## a shorted capacitor of wurtzite Al0.67Sc0.33N (0001) between Ru(0001) electrodes, 8 cation planes thick, ordered alloy with zigzag chains of the rarer cation, hcp Ru strained to fit the film, abrupt single-domain model, polarized from bottom to top, with one N moved from the film's outermost layer into the electrode at the bottom interface, one per 83 Å², neutral cell
LDA on r²SCAN+rVV10 geometries results
remark: not checked against measurements
energy to move that N into the electrode: 2.73 eV

## a Si vacancy near the interface of SiO2 on relaxed Si0.75Ge0.25(001), 1.2 Å into the Si0.75Ge0.25 from interface 1, at a site bonded to 1 Ge + 1 O + 2 Si
HISS results
remark: one site in one model; one charge is only metastable; includes a wider rearrangement of the stack; its rebonding leaves an atom further out short of a bond; not converged with the cell's size; the same calculation in HSE06 missed its lab check
transition level above valence band of Si0.75Ge0.25 (-1/-2): 1.36 eV

## amorphous In-Ga-Zn oxide (In:Ga:Zn = 1:3:6), O atom (neighbours Zn at 1.97 Å (which has 4 O), Zn at 2.04 Å (4 O), In at 2.09 Å (5 O), In at 2.33 Å (6 O); 2.45 Å from the defect) at an O vacancy (charge 0; the missing O was bonded to 1 Ga and 3 Zn; nearest metals Ga at 1.4 Å, Zn at 1.7 Å, Zn at 1.8 Å, Zn at 2.5 Å and Zn at 3.5 Å), 1 eV broadening, energy scale calibrated to ZnO's measured peak
r²SCAN with half a core hole results
remark: not checked against measurements; a learned potential made the glass
peak cross-section of the O K-edge absorption (1st of 3 peaks): 1.19 Mb
peak cross-section of the O K-edge absorption (2nd of 3 peaks): 0.80 Mb
peak cross-section of the O K-edge absorption (3rd of 3 peaks): 0.80 Mb

## Ru2Al3 (I4/mmm), Re migration by the vacancy mechanism, on Al's site, paired with a vacancy of Al
optB86b-vdW on r²SCAN geometries results
remark: not checked against measurements
solute-vacancy binding energy (positive if they attract): 0.40 eV

## ordered Mg$_{0.5}$Zn$_{0.5}$O (Pmc2$_{1}$, no. 26), Mg-site Pt, ordered alloy
r²SCAN with HSE06 band edges results
remark: a charge may not be stable
highest stable charge: 3 e
lowest stable charge: -2 e

## amorphous Ga-Zn oxide (Ga:Zn = 2:1), O atom (of a hydroxyl; neighbours Ga at 1.89 Å (which has 5 O); H at 0.963 Å; 0.96 Å from the defect) at interstitial H (charge -1; as a hydroxyl; nearest metals Ga at 2.4 Å, Zn at 2.7 Å, Ga at 2.8 Å, Ga at 3.0 Å and Ga at 3.0 Å)
r2SCAN results
remark: not checked against measurements; a learned potential made the glass; metals trap two of the electrons; without the cell's charged background, about 0.2 eV higher per unit of positive charge; with the core hole its sign may differ
initial-state O 1s binding-energy shift (relative to its element's mean in the defect-free film): -0.30 eV
initial-state O 1s binding-energy shift (relative to the same atom without the defect): 0.14 eV

## surface step Zr(CH$_{3}$)Cl$_{3}$* → ZrCl$_{3}$* + CH$_{3}$* on Al-terminated ZrAl$_{3}$(110) with the D0₂₃ structure
rev-vdW-DF2 results
remark: the saddle has no imaginary mode on a rigid slab
Zr-C distance in the transition state (breaking bond): 4.02 Å
net Bader charge on the adsorbate in the transition state: -1.40 e
zero-point correction to the forward barrier: -0.04 eV

## gaseous AuMe(PF3), name: methyl(trifluorophosphine)gold
binary-encounter-Bethe (BEB) theory on G0W0 levels//ωB97X-D3(BJ) results
remark: not checked against measurements
total electron-impact ionization cross section at 10 eV: 0.0914 Å²
total electron-impact ionization cross section at 12 eV: 0.593 Å²
total electron-impact ionization cross section at 15 eV: 2.17 Å²
total electron-impact ionization cross section at 20 eV: 5.03 Å²
total electron-impact ionization cross section at 30 eV: 9.79 Å²
total electron-impact ionization cross section at 50 eV: 14.0 Å²

## fluorinated monoclinic HfO2(-111), with 18.3 F per nm², top Hf atom (originally bonded to 6 F; already out on the surface, 6.3 Å from its lattice site) carrying 2 acnac (the surface has 2 F fewer; acnac = 4-iminopent-2-en-2-olate), in a rebuilt form of the surface, 1.31 nm² cell
r²SCAN+rVV10 results
remark: the surface has many rebuilt forms, and lower ones may exist; the surface is metastable, as it has a lower form
Bader charge of the Hf atom: 2.74 e
total Bader charge of the ligands: -1.02 e
outward displacement of the Hf atom: -0.26 Å
length of the Hf atom's shortest bond to the surface: 2.18 Å
number of the Hf atom's remaining bonds to the surface: 3

## clean Rh(111) surface, band of the C-C stretch of CH3 bonded to C (one mode per cell) at the reacting site before the step Et* + H* → C2H6 (earlier: C2H6 dissociates at a bond to H), cell covering 1.0 square nanometres
r²SCAN+rVV10 results
remark: such values missed their lab check in r2SCAN+rVV10
harmonic wavenumber: 1011 cm-1

## polar orthorhombic (Pca21) Hf0.5Zr0.5O2 with Ca on 6.25% of the cation sites and compensating vacancies on 3.12% of the O sites, (111) film at -2% biaxial strain, one quasi-random Hf15Zr15Ca2O62 cell, lowest unconstrained path found for polarization reversal in 32 formula units
r2SCAN results
remark: not checked against measurements
switching barrier: 21.5 meV per formula unit

## P dopant at the coincident-lattice interphase boundary between Rh(111) and body-centred cubic Ta(110), solute coverage 1 atom per 0.75 nm², 6:5 coincidence cell, 19.5° rotation, Ta strained -0.4% and -2.4%
RPBE results
remark: not checked against measurements; an idealized interface, with no sites tried inside the Ta
segregation energy from a substitutional site in bulk Rh (negative if bound) (most stable site): -0.84 eV

## MoBr3 adsorbed on Si-terminated Mo5Si3(110)
detailed balance with unit sticking on r²SCAN+rVV10//rev-vdW-DF2 results
remark: the same calculation in rev-vdW-DF2 missed its lab check on binding energies
log10 of the desorption rate constant in s⁻¹ (200 °C): -34.9
log10 of the desorption rate constant in s⁻¹ (300 °C): -25.5
log10 of the desorption rate constant in s⁻¹ (400 °C): -19.0

## alpha-As$_{2}$Te$_{3}$ (C2/m, no. 12), Ni at an interstitial site
r²SCAN+rVV10 with HSE06 band edges results
remark: a lower state may be missing; a further charge may be stable; a charge may not be stable; this method missed its lab check
highest stable charge: 2 e
lowest stable charge: 0.00 e

## aqueous cleavage of the Ti-N bond of Ti(OH)3-NHTi(OH)3 (a cluster model of the oxidised surface of a nitride of Ti) by HF2⁻ with NH4⁺, microsolvated by 3 additional H2O, c(preassociated etchant) = 1 mol/L, entering ligand first adds to the metal center
LC-ωPBE-D3(BJ)/SMD//B3LYP-D4 results
remark: this method missed its lab check; includes the metal's uptake of water; the metal may hold too few waters; forms with a further bridge, which can be much lower, were left out
Gibbs energy of the reactant complex relative to the separated reactants (25 °C): -28.8 kJ/mol
Gibbs energy of the first transition state relative to the separated reactants (Ti-F forms, 25 °C): -15.4 kJ/mol
Gibbs energy of the first intermediate relative to the separated reactants (with the bond whole and a new group other than water on the metal, 25 °C): -63.0 kJ/mol
Gibbs energy of the second transition state relative to the separated reactants (Ti-F forms, 25 °C): -41.2 kJ/mol
Gibbs energy of the second intermediate relative to the separated reactants (with the bond whole and a new group other than water on the metal, 25 °C): -82.6 kJ/mol
Gibbs energy of the product complex relative to the separated reactants (25 °C): -139.3 kJ/mol

## fluorinated monoclinic HfO2(-111), with 18.3 F per nm², one impact of a neutral 25 eV Br atom, incident along the normal, on a line that passes 1.14 Å from F 1.0 Å above the top and 1.30 Å from Hf 0.5 Å below the top, slab at 0 K, at the moment of the greatest force on the projectile
r²SCAN molecular dynamics results
remark: one trajectory, not a mean
force on the projectile: 24.2 eV/Å
distance from the projectile to the nearest Hf atom: 1.96 Å
depth of the projectile (below the host's highest atom, negative above it): -0.75 Å
kinetic energy of the projectile: 6.51 eV

## bare (110) surface of GaSb, etch step *GaF + HF(g) → *GaF-F + H (on 1 Sb), where F is shared with Ga (HF splitting its H-F bond; once the site has reacted with 1 HF), computational cell spanning 1.58 nm² in the surface plane
r²SCAN+rVV10 results
remark: charges from the smooth valence density
Bader charge of the reacting Ga atom at the transition state: 1.14 e
Bader charge of the reacting Sb atom at the transition state: -0.25 e
Bader charge of the reacting F atom at the transition state: -0.74 e
Bader charge of the reacting H atom at the transition state: 0.18 e

## clean m-ZrO$_{2}$($\bar{1}$11), reacted WCl6 (split into Cl5W (on O and Zr) and Cl (on Zr)), 0.75 nm⁻² coverage
r²SCAN on r²SCAN+rVV10 geometries results
remark: other products may be lower
shift of the vacuum level by the adsorbate (relative to the adsorbate-free surface): 0.38 eV

## amorphous In-Ga-Zn-O (In:Ga:Zn = 3:2:1), In atom (bonded to 6 O at 2.09 to 2.28 Å), non-defective cell, melt-quench realization 8
HSE06 on r²SCAN geometries results
remark: such values missed their lab check, which had only other elements; a learned potential made the glass
quadrupole coupling C_Q of ¹¹⁵In: -204 MHz

## hydroxylated α-cristobalite SiO$_{2}$(101) (single silanols, 4.9 OH/nm²), reaction Y-O-H* + ZrCl4 → Y-O-ZrCl3* + HCl (next cycle's ligand exchange; following O-H* + YCp3 → O-Y(C5H5)2* + CpH and then O-Y(C5H5)2* + H2O → O-Y(C5H5)(OH)* + CpH and then O-Y(C5H5)(OH)* + H2O → O-Y(OH)2* + CpH; the grafted Y is bonded to three O and one OH of the surface), calculated in a cell of 1.63 square nanometers
rev-vdW-DF2//r²SCAN+rVV10 results
remark: r2SCAN+rVV10 missed its lab check on barriers; a surface group had already gained or lost an atom, unlike in the equation; the starting fragment isn't quite the equation's
activation barrier (from the adsorbed state): 1.09 eV
transition-state energy (relative to the separated reactants): -1.18 eV
reverse barrier (from the adsorbed products): 0.05 eV
overall barrier (largest rise from any state to a later one, desorption included): 1.66 eV

## amorphous In-Zn oxide (In:Zn = 2:1), In atom (bonded to 6 O; 3.47 Å from the defect) at an O vacancy holding one H (charge +1; as H on metal; the missing O was bonded to 3 In and 1 Zn; nearest metals In at 2.3 Å, In at 2.4 Å, In at 2.4 Å, Zn at 2.7 Å and In at 2.9 Å)
r2SCAN results
remark: such values missed their lab check, which had only other elements; a learned potential made the glass; the structure isn't a minimum in HSE06; includes a lasting rearrangement of the glass
quadrupole coupling C_Q of ¹¹⁵In: -193 MHz
field-gradient asymmetry η: 0.73

## 2H-AlN, pair made of Al-site Sc and Al-site Li, charge +1, spin 3/2, about Cs symmetry, nucleus: Sc with 4 N at 2.03 to 2.08 Å, part of the defect, 3.02 Å from the atom with the most spin
PBEsol on HSE06 geometries results
remark: not checked against measurements
quadrupole coupling eQVzz/h of ⁴⁵Sc: -8.66 MHz

## amorphous Ga-Zn-O with Ga:Zn = 5:1, O atom (bonded to 3 Ga; 3.86 Å from the defect) (the lower in coupling of 2 such) at an O vacancy (charge 0; the missing O was bonded to 3 Ga; nearest metals Ga at 1.5 Å, Ga at 1.7 Å, Ga at 2.9 Å, Ga at 3.0 Å and Zn at 3.5 Å)
HSE06 on r²SCAN geometries results
remark: such values missed their lab check; a learned potential made the glass
quadrupole coupling C_Q of ¹⁷O: 4.90 MHz

## alpha-Al$_{2}$O$_{3}$, Al-site B
DD-RSH-CAM results
remark: the carriers may be the host's own; a charge may not be stable; a further charge may be stable
highest stable charge: 3 e